First-principles data

Crystal  Space group  Case  Theory  Remark  Result
reaction SOF2(g) + e⁻ → SF2⁻(g) + O(g)  -  -  B2GP-PLYP-D3(BJ)//ωB97X-D3(BJ)  not checked against measurements  reaction threshold energy from thermochemistry at 0 K 3.87 eV
a-Si3N4 with 4.3 NH2/nm² and 4.3 NH/nm²  -  Si atom (in C3H9Si; bonded to 3 C, and to N of the surface) of reacted SiHMe3 (split into C3H9Si (on N) and H (on Si)), adsorbate coverage of 0.86 per nm²  r2SCAN on r2SCAN+rVV10 geometries  one small patch, and a learned potential made the glass; the surface is metastable, as it has a lower form; other products may be lower  Bader charge on Si in the ground state 2.87 e; final-state partial charge on Si from Bader analysis, including the charge of the core hole 2.13 e; Bader electron gain ΔN of the adsorbate in response to core ionization (overestimates the transferred charge) 0.30
wurtzite aluminum nitride  P6_3mc  Bi dopant on an Al site, defects of charge +2 at 1×10²⁰ cm⁻³, no scattering by free electrons or holes, mean over crystal directions  HSE06 (partly with r2SCAN force constants) + T-matrix and Boltzmann transport  the same calculation in r2SCAN missed its lab check on dopants that give free carriers; the defect's scattering is probably a little low; from a small supercell, whose images affect the defect strongly  lattice thermal conductivity κL at 300 K including only the force-constant perturbation of the defect 225 W/(m K)
gas-phase reaction [WCl5]2 → 2 WCl5  -  -  ωB97M-V//PBE0-D3(BJ)  not checked against measurements; a ground state's spin is unsure; spin-orbit coupling is treated only roughly  dissociation enthalpy at 298 K 71.5 kJ/mol; Gibbs free energy change of the reaction at 298 K and 1 bar 12 kJ/mol; Gibbs free energy change of the reaction at 500 K and 1 bar -29 kJ/mol; Gibbs free energy change of the reaction at 700 K and 1 bar -68 kJ/mol